Task: estimate the PBEsol result for ZrAl3-type Pd₃Tl (+1% biaxial strain parallel to (110)).
Answer: ΔE vs. the undeformed cell 2.023 meV atom⁻¹ and avg. in-plane stress (+ = tension) 2.022 GPa

Q: What does r2SCAN give for a 2D sheet of ordered In₀.₅Ga₀.₅S (in-plane strain: -1%, biaxial)?
A: The ΔE vs. the undeformed cell is 2.280 meV atom⁻¹ and the mean in-plane stress (σ_xx + σ_yy)/2 (negative in compression) is -1.040 N/m.

Q: What does r2SCAN give for La2WO6 (space group P212121) (-1% uniaxial strain along [010])?
A: The ΔE vs. the undeformed cell is 0.639 meV atom⁻¹ and the uniaxial stress (+ tensile, − compressive) is -1.248 GPa.

Q: What does PET-MAD-S 1.6 (machine-learned potential) give for 8H-CSi (+2% biaxial strain parallel to (0001))?
A: The ΔE vs. the undeformed cell is 13.66 meV atom⁻¹ and the avg. in-plane stress (+ = tension) is 10.22 GPa.

Q: What does PBE give for Ge₅Si₅Sn₂ (space group P3m1) (uniaxially strained by +3% along [112̄0], zero transverse strain)?
A: The ΔE vs. the undeformed cell is 8.228 meV atom⁻¹ and the uniaxial stress (+ tensile, − compressive) is 3.512 GPa.

Q: What does PBE give for Hf2TiSiO8 (space group Cmm2) (+2% biaxial strain in the (100) plane) (remark: doubtful)?
A: The ΔE vs. the undeformed cell is 14.60 meV atom⁻¹.

Task: estimate the MACE-MPA-0 (machine-learned potential) result for GeO₆SiSn (space group P1) (+1.6% biaxial strain parallel to (010)).
Answer: ΔE vs. the undeformed cell 1.466 meV atom⁻¹ and avg. in-plane stress (+ = tension) 0.949 GPa

Q: What does PBE give for layered hexagonal AlN (uniaxially strained by +2.4% along [0001], zero transverse strain)?
A: The ΔE vs. the undeformed cell is 4.272 meV atom⁻¹ and the uniaxial stress (+ tensile, − compressive) is 5.637 GPa.